GaN(11-20) (P6_3mc) on a Fe2O3(01-12) (R-3c) substrate was studied in r2SCAN+rVV10, where its work of interfacial separation equals 2.67 J/m2, its minimum atom–atom distance between film and substrate equals 1.91 Å and its dipole-induced potential shift at the interface equals -0.0571 eV. Within r2SCAN+rVV10, Pnma GeS(100) on P63/mmc Li3As(0001) is found to have a work of interfacial separation of 0.504 J/m2, a minimum atom–atom distance between film and substrate of 2.44 Å and a dipole-induced potential shift at the interface of 0.851 eV. Within r2SCAN+rVV10, CoSi(110) (P2_13) on a NiSb2(101) (Pnnm) substrate is found to have a work of interfacial separation of 1.66 J/m2, a minimum atom–atom distance between film and substrate of 2.26 Å and a contact potential difference (CPD) of 0.390 eV. Within r2SCAN+rVV10, P42/mnm MoO2(100) on Fm-3m Ca(100), fit 2 is found to have a work of interfacial separation of 2.36 J/m2, a minimum atom–atom distance between film and substrate of 2.19 Å and a contact potential difference (CPD) of 3.42 eV. P-62m Pd2Si(11-21) on I-42d CuInTe2(110) was studied in r2SCAN+rVV10 (remark: this method failed a lab check: work of separation), where its work of interfacial separation equals 1.16 J/m2. Within r2SCAN+rVV10, P21/m ZrSe3(001) on Pa-3 RuTe2(110) is found to have a work of interfacial separation of 0.344 J/m2, a minimum atom–atom distance between film and substrate of 2.97 Å and a dipole-induced potential shift at the interface of 0.556 eV. P212121 Ag2GeO3(010) on R-3 CaMgC2O6(10-11) was studied in r2SCAN+rVV10, where its work of interfacial separation equals 1.06 J/m2, its minimum atom–atom distance between film and substrate equals 2.00 Å and its dipole-induced potential shift at the interface equals 0.528 eV. NbN(100) (Fm-3m) on a CdGeAs2(101) (I-42d) substrate was studied in r2SCAN+rVV10 (remark: this method failed a lab check: work of separation), where its work of interfacial separation equals 0.785 J/m2.